Relaxed structures from a DFT study of these cases:
- atomic O on the Al/Ru-terminated RuAl(110) surface; 1.3 O atoms/nm²
- subsurface interstitial O under the Al/Ru-terminated RuAl(110) surface; 1.3 O atoms/nm²
- inward diffusion of O at the Al/Ru-terminated RuAl(110) surface; 1.3 O atoms/nm²
- outward diffusion of O at the Al/Ru-terminated RuAl(110) surface; 1.3 O atoms/nm²
- the transition state for diffusion of O into the Al/Ru-terminated RuAl(110) surface; 1.3 O atoms/nm²

They can include metastable forms, forms that only their symmetry keeps from distorting, and reference structures, such as a clean host or a free molecule. Many lattices were held, and may come from another functional. Learned potentials proposed many of the starting structures, and made any amorphous part.

A slab (36 Al, 1 O and 36 Ru atoms), relaxed in rev-vdW-DF2 with the first 24 atoms held:
73
Lattice="8.9748 0 0 -2.9916 8.4615 0 0 0 24.1" pbc="T T F"
Ru 4.487 0 5.5
Al 1.994 0.705 5.5
Ru -0.499 1.41 5.5
Al 5.983 2.115 5.5
Ru 3.49 2.821 5.5
Al 0.997 3.526 5.5
Ru -1.496 4.231 5.5
Al 4.986 4.936 5.5
Ru 2.493 5.641 5.5
Al 0 6.346 5.5
Ru -2.493 7.051 5.5
Al 3.989 7.756 5.5
Al 0 0 7.615
Ru 6.482 0.705 7.615
Al 3.989 1.41 7.615
Ru 1.496 2.115 7.615
Al -0.997 2.821 7.615
Ru 5.485 3.526 7.615
Al 2.992 4.231 7.615
Ru 0.499 4.936 7.615
Al -1.994 5.641 7.615
Ru 4.487 6.346 7.615
Al 1.994 7.051 7.615
Ru -0.499 7.756 7.615
Al 1.993 0.704 9.714
Ru -0.499 1.41 9.721
Al 5.984 2.114 9.71
Ru 3.49 2.818 9.726
Al 0.997 3.526 9.714
Ru -1.496 4.231 9.719
Al 4.984 4.938 9.708
Ru 2.491 5.643 9.723
Al 0 6.346 9.716
Ru -2.494 7.051 9.72
Al 3.989 7.756 9.71
Ru 1.495 8.46 9.724
Ru 6.479 0.699 11.826
Al 3.994 1.404 11.847
Ru 1.499 2.115 11.834
Al 7.976 2.817 11.829
Ru 5.481 3.529 11.819
Al 2.986 4.241 11.848
Ru 0.5 4.937 11.838
Al -1.993 5.647 11.828
Ru 4.484 6.346 11.828
Ru -0.494 7.76 11.838
Al 5.981 8.46 11.836
Al 1.995 7.049 11.854
Al 1.999 0.712 13.94
Ru -0.493 1.414 13.926
Al 5.991 2.118 13.906
Ru 3.498 2.823 13.932
Al 1.011 3.527 13.936
Ru -1.48 4.237 13.927
Al 4.983 4.934 13.92
Al 0.005 6.35 13.933
Ru -2.476 7.056 13.942
Al 4.004 7.764 13.935
Ru 2.488 5.651 13.982
Ru 1.495 8.455 13.977
Ru 6.53 0.791 16.023
Al 3.974 1.414 16.048
Ru 1.483 2.116 16.022
Ru 5.483 3.495 16.013
Al 6.931 5.587 16.014
Ru 4.541 6.33 16.025
Al 8.969 0.002 16.073
Al -0.977 2.861 16.054
Al 3.009 4.216 16.059
Ru 0.467 4.955 16.08
Al 2.192 7.146 16.11
Ru -0.543 7.723 16.08
O 0.808 6.646 17.151

A slab (36 Al, 1 O and 36 Ru atoms), relaxed in rev-vdW-DF2 with the first 24 atoms held:
73
Lattice="8.9748 0 0 -2.9916 8.4615 0 0 0 24.1" pbc="T T F"
Ru 4.487 0 5.5
Al 1.994 0.705 5.5
Ru -0.499 1.41 5.5
Al 5.983 2.115 5.5
Ru 3.49 2.821 5.5
Al 0.997 3.526 5.5
Ru -1.496 4.231 5.5
Al 4.986 4.936 5.5
Ru 2.493 5.641 5.5
Al 0 6.346 5.5
Ru -2.493 7.051 5.5
Al 3.989 7.756 5.5
Al 0 0 7.615
Ru 6.482 0.705 7.615
Al 3.989 1.41 7.615
Ru 1.496 2.115 7.615
Al -0.997 2.821 7.615
Ru 5.485 3.526 7.615
Al 2.992 4.231 7.615
Ru 0.499 4.936 7.615
Al -1.994 5.641 7.615
Ru 4.487 6.346 7.615
Al 1.994 7.051 7.615
Ru -0.499 7.756 7.615
Ru 4.487 0 9.721
Al 1.995 0.705 9.711
Ru 8.475 1.408 9.727
Al 5.983 2.116 9.711
Ru 3.49 2.821 9.721
Al 0.995 3.526 9.709
Ru -1.496 4.231 9.727
Al 4.988 4.936 9.709
Ru 2.492 5.64 9.721
Al -0.001 6.345 9.711
Ru -2.492 7.054 9.727
Al 3.988 7.756 9.711
Ru 6.482 0.706 11.827
Al 3.988 1.41 11.834
Ru 1.493 2.116 11.823
Al 7.975 2.823 11.85
Ru 5.487 3.528 11.829
Al 2.991 4.23 11.835
Ru 0.496 4.934 11.828
Al -1.992 5.638 11.85
Ru 4.489 6.345 11.824
Al 1.994 7.051 11.835
Ru -0.499 7.756 11.827
Al 0 0 11.861
Ru 4.488 0 13.939
Al 1.988 0.705 13.918
Al 5.981 2.116 13.931
Ru 3.491 2.819 13.937
Al 1.002 3.527 13.923
Al 4.982 4.934 13.924
Ru 2.493 5.642 13.937
Al 0.004 6.345 13.932
Al 3.996 7.756 13.918
Ru -0.502 1.421 13.96
Ru -1.495 4.231 13.967
Ru -2.489 7.04 13.96
Ru 6.479 0.668 16.02
Al 4.015 1.445 16.034
Ru 1.497 2.1 16.023
Ru 5.491 3.548 16.003
Al 2.992 4.231 16.015
Ru 0.492 4.912 16.003
Ru 4.486 6.362 16.023
Al 1.967 7.016 16.033
Ru -0.495 7.793 16.02
Al 0 0 16.076
Al 7.985 2.736 16.171
Al -2.003 5.725 16.172
O -1.493 4.231 17.109

A slab (36 Al, 1 O and 36 Ru atoms), relaxed in rev-vdW-DF2 with the first 24 atoms held:
73
Lattice="8.9748 0 0 -2.9916 8.4615 0 0 0 24.1" pbc="T T F"
Ru 4.487 0 5.5
Al 1.994 0.705 5.5
Ru -0.499 1.41 5.5
Al 5.983 2.115 5.5
Ru 3.49 2.821 5.5
Al 0.997 3.526 5.5
Ru -1.496 4.231 5.5
Al 4.986 4.936 5.5
Ru 2.493 5.641 5.5
Al 0 6.346 5.5
Ru -2.493 7.051 5.5
Al 3.989 7.756 5.5
Al 0 0 7.615
Ru 6.482 0.705 7.615
Al 3.989 1.41 7.615
Ru 1.496 2.115 7.615
Al -0.997 2.821 7.615
Ru 5.485 3.526 7.615
Al 2.992 4.231 7.615
Ru 0.499 4.936 7.615
Al -1.994 5.641 7.615
Ru 4.487 6.346 7.615
Al 1.994 7.051 7.615
Ru -0.499 7.756 7.615
Ru 4.489 0.006 9.721
Al 1.994 0.705 9.697
Ru 8.475 1.405 9.721
Al 5.987 2.121 9.706
Ru 3.497 2.818 9.727
Al 1.002 3.516 9.706
Ru -1.486 4.235 9.739
Al 4.986 4.936 9.711
Ru 2.483 5.637 9.74
Al -0.004 6.356 9.706
Ru 6.475 7.054 9.727
Al 3.985 7.751 9.706
Ru 6.482 0.706 11.819
Al 3.998 1.416 11.849
Ru 1.503 2.103 11.818
Al 7.987 2.791 11.848
Ru 5.507 3.526 11.833
Al 3.014 4.204 11.848
Ru 0.499 4.936 11.781
Al 6.958 5.668 11.848
Ru 4.465 6.347 11.833
Al 1.985 7.081 11.849
Ru -0.505 7.769 11.818
Al 5.975 8.457 11.849
Al 6.003 2.096 13.932
Al 4.986 4.936 13.912
Al 3.97 7.776 13.932
Ru 4.507 0.025 13.969
Al 1.995 0.705 13.963
Ru 8.457 1.386 13.969
Ru 3.534 2.818 13.967
Al 1.113 3.221 13.984
Ru 7.428 4.213 13.992
O 0.499 4.936 13.987
Ru 2.545 5.659 13.993
Al -0.115 6.652 13.984
Ru 6.439 7.054 13.967
Ru 5.526 3.544 16.005
Ru 4.447 6.327 16.005
Ru 6.483 0.706 16.065
Al 4.017 1.431 16.101
Ru 1.512 2.068 16.122
Al -0.961 2.783 16.135
Al 2.999 4.171 16.13
Ru 0.499 4.937 16.081
Al -2.001 5.7 16.129
Al 1.959 7.091 16.135
Ru -0.514 7.804 16.122
Al 5.955 8.441 16.101

A slab (36 Al, 1 O and 36 Ru atoms), relaxed in rev-vdW-DF2 with the first 24 atoms held:
73
Lattice="8.9748 0 0 -2.9916 8.4615 0 0 0 24.1" pbc="T T F"
Ru 4.487 0 5.5
Al 1.994 0.705 5.5
Ru -0.499 1.41 5.5
Al 5.983 2.115 5.5
Ru 3.49 2.821 5.5
Al 0.997 3.526 5.5
Ru -1.496 4.231 5.5
Al 4.986 4.936 5.5
Ru 2.493 5.641 5.5
Al 0 6.346 5.5
Ru -2.493 7.051 5.5
Al 3.989 7.756 5.5
Al 0 0 7.615
Ru 6.482 0.705 7.615
Al 3.989 1.41 7.615
Ru 1.496 2.115 7.615
Al -0.997 2.821 7.615
Ru 5.485 3.526 7.615
Al 2.992 4.231 7.615
Ru 0.499 4.936 7.615
Al -1.994 5.641 7.615
Ru 4.487 6.346 7.615
Al 1.994 7.051 7.615
Ru -0.499 7.756 7.615
Al 1.988 0.734 9.717
Ru 8.469 1.427 9.705
Al 5.972 2.108 9.713
Ru 3.49 2.821 9.723
Al 1.009 3.533 9.713
Ru -1.488 4.214 9.705
Al 4.992 4.906 9.717
Ru 2.512 5.643 9.741
Al 0.024 6.32 9.715
Ru -2.493 7.051 9.686
Al 3.965 7.783 9.715
Ru 1.477 8.46 9.741
Al 1.995 7.051 11.849
Al 8.866 0.3 11.865
Ru 6.445 0.715 11.856
Al 3.968 1.419 11.853
Ru 1.512 2.147 11.855
Al -0.997 2.82 11.875
Ru 5.47 3.494 11.855
Al 3.013 4.222 11.853
Ru 0.536 4.925 11.856
Al -1.885 5.341 11.865
Ru 4.449 6.334 11.874
O -2.493 7.051 11.897
Ru -0.459 7.769 11.874
Ru 2.531 5.649 13.949
Ru 1.458 8.454 13.949
Al 1.978 0.754 13.985
Ru 8.468 1.429 14.026
Al 5.97 2.104 13.986
Ru 3.49 2.82 13.972
Al 1.011 3.537 13.987
Ru -1.487 4.211 14.025
Al 5.003 4.887 13.984
Al 0.034 6.296 13.981
Al 3.956 7.806 13.981
Ru -2.493 7.051 14.057
Ru 4.519 6.367 16.043
Ru -0.529 7.735 16.043
Al -0.007 0.043 16.142
Ru 6.465 0.704 16.095
Al 3.973 1.397 16.079
Ru 1.5 2.135 16.096
Ru 5.48 3.506 16.096
Al 3.008 4.243 16.079
Ru 0.517 4.936 16.095
Al 6.988 5.598 16.142
Al 1.995 7.051 16.065
Al -0.997 2.82 16.154

A slab (36 Al, 1 O and 36 Ru atoms), relaxed in rev-vdW-DF2 with the first 24 atoms held:
73
Lattice="8.9748 0 0 -2.9916 8.4615 0 0 0 24.1" pbc="T T F"
Ru 4.487 0 5.5
Al 1.994 0.705 5.5
Ru -0.499 1.41 5.5
Al 5.983 2.115 5.5
Ru 3.49 2.821 5.5
Al 0.997 3.526 5.5
Ru -1.496 4.231 5.5
Al 4.986 4.936 5.5
Ru 2.493 5.641 5.5
Al 0 6.346 5.5
Ru -2.493 7.051 5.5
Al 3.989 7.756 5.5
Al 0 0 7.615
Ru 6.482 0.705 7.615
Al 3.989 1.41 7.615
Ru 1.496 2.115 7.615
Al -0.997 2.821 7.615
Ru 5.485 3.526 7.615
Al 2.992 4.231 7.615
Ru 0.499 4.936 7.615
Al -1.994 5.641 7.615
Ru 4.487 6.346 7.615
Al 1.994 7.051 7.615
Ru -0.499 7.756 7.615
Ru 4.483 0.022 9.707
Al 1.982 0.703 9.71
Ru 8.461 1.407 9.745
Al 5.98 2.127 9.716
Ru 3.488 2.819 9.719
Al 0.993 3.515 9.71
Ru -1.49 4.229 9.73
Al 4.992 4.924 9.715
Ru 2.503 5.622 9.705
Al -0.025 6.344 9.699
Ru 6.466 7.045 9.749
Al 3.976 7.752 9.696
Al 1.811 6.985 11.636
Ru 6.499 0.755 11.84
Al 3.976 1.424 11.834
Ru 1.503 2.12 11.842
Al 2.992 4.214 11.832
Ru 0.501 4.908 11.843
Ru 4.54 6.317 11.841
Ru -0.512 7.777 11.849
Al 0.025 0.021 11.882
Al -0.987 2.825 11.865
Ru 5.496 3.531 11.867
Al -1.968 5.637 11.862
O 3.015 7.41 12.947
Al 0.006 6.336 13.921
Ru 4.468 0.042 14.008
Al 2.002 0.733 13.96
Ru -0.461 1.441 13.991
Al 6.023 2.137 14.011
Ru 3.522 2.833 13.966
Al 1.023 3.52 13.959
Ru -1.471 4.236 13.978
Al 5.035 4.946 14.015
Ru 2.509 5.594 14.01
Ru -2.444 7.055 13.979
Al 4.209 7.831 14.265
Ru 0.599 4.996 16.034
Ru -0.39 7.768 16.029
Al 4.026 1.46 16.121
Ru 1.528 2.127 16.083
Al -0.923 2.878 16.114
Ru 5.55 3.547 16.092
Al 3.055 4.211 16.13
Al -1.918 5.66 16.095
Al 0.085 0.005 16.168
Ru 6.522 0.782 16.152
Ru 4.556 6.311 16.163
Al 2.109 7.097 16.185

A slab (36 Al, 1 O and 36 Ru atoms), relaxed in rev-vdW-DF2 with the first 24 atoms held:
73
Lattice="8.9748 0 0 -2.9916 8.4615 0 0 0 24.1" pbc="T T F"
Ru 4.487 0 5.5
Al 1.994 0.705 5.5
Ru -0.499 1.41 5.5
Al 5.983 2.115 5.5
Ru 3.49 2.821 5.5
Al 0.997 3.526 5.5
Ru -1.496 4.231 5.5
Al 4.986 4.936 5.5
Ru 2.493 5.641 5.5
Al 0 6.346 5.5
Ru -2.493 7.051 5.5
Al 3.989 7.756 5.5
Al 0 0 7.615
Ru 6.482 0.705 7.615
Al 3.989 1.41 7.615
Ru 1.496 2.115 7.615
Al -0.997 2.821 7.615
Ru 5.485 3.526 7.615
Al 2.992 4.231 7.615
Ru 0.499 4.936 7.615
Al -1.994 5.641 7.615
Ru 4.487 6.346 7.615
Al 1.994 7.051 7.615
Ru -0.499 7.756 7.615
Al 1.993 0.7 9.72
Ru -0.497 1.414 9.725
Al 5.981 2.118 9.7
Ru 3.485 2.818 9.724
Al 0.995 3.529 9.72
Ru -1.491 4.231 9.725
Al 4.988 4.932 9.7
Ru 2.491 5.642 9.721
Al -0.002 6.345 9.719
Ru -2.49 7.051 9.725
Al 3.99 7.757 9.705
Ru 1.495 8.459 9.721
Al 0.022 0.003 11.833
Ru 6.479 0.716 11.81
Al 3.989 1.407 11.839
Ru 1.495 2.117 11.838
Al -0.99 2.828 11.842
Ru 5.489 3.524 11.814
Al 2.992 4.231 11.835
Al -1.985 5.643 11.842
Ru 4.491 6.338 11.806
Al 2.005 7.055 11.839
Ru 0.507 4.945 11.858
Ru -0.485 7.751 11.856
Al 4.121 7.805 13.784
Al 1.983 0.702 13.936
Al 5.984 2.123 13.9
Ru 3.482 2.816 13.932
Al 4.995 4.926 13.88
Ru 4.454 0.02 13.967
Ru -0.503 1.425 13.969
Al 0.992 3.527 13.953
Ru 7.472 4.228 13.955
Ru 2.486 5.601 13.963
Al -0.011 6.337 13.998
Ru 6.483 7.034 13.975
O 3 7.383 15.187
Ru 1.458 2.076 16.04
Ru 5.478 3.557 16.022
Ru 6.421 0.875 16.083
Al 3.935 1.462 16.103
Al -0.996 2.849 16.119
Al 2.935 4.144 16.104
Ru 0.518 4.903 16.079
Al -1.912 5.656 16.119
Ru 4.574 6.137 16.077
Ru -0.521 7.821 16.066
Al 5.934 8.437 16.088
Al 1.794 6.998 16.539
